Computed values

HSE06+D3(BJ) run on Hf5Se6Te4 [Cm], sheet, 2 layers (remark: doubtful: this k-mesh is coarse for a metal) finished: IP = 5.16 eV
hybrid DFT (HSE06) run on orthorhombic Y2FeIr4P3 [C222], Co_Ir (site 2 of 3), 1-in-12 replacement finished: energy of substitution = 0.89 eV
EAM (force field) run on tetragonal TaCo8 [I4/mmm] finished: bulk elastic modulus = 187 GPa
HISS+SOC run on tetragonal TiPtAu [I4mm], (1 1 0) surface plane, d_slab = 4.7 Å finished: DOS within ~0.2 eV of E_F = 0.388 states/eV per atom
PET-OMAD-S+D3(BJ) (machine-learned potential) run on monoclinic Cu2CdGeS3Te [Cm] (remark: without LO-TO splitting) finished: highest phonon wavenumber at q = 0 (without LO–TO splitting) = 369 cm^-1
optB88-vdW run on Au4InSnSb2 [I4/mmm], (100) surface, 14.1 Å film finished: WF = 4.73 eV
HSE12s run on rhombohedral NiCu2Sn4 [R-3m] finished: DOS within ~0.4 eV of E_F = 0.316 states/eV per atom
r2SCAN+SOC run on trigonal Zr3Cr8Al [P3m1], Hf_Zr (next to 12 Cr and 4 Zr), 1-in-9 replacement finished: DOS within ~0.4 eV of E_F = 0.937 states/eV per atom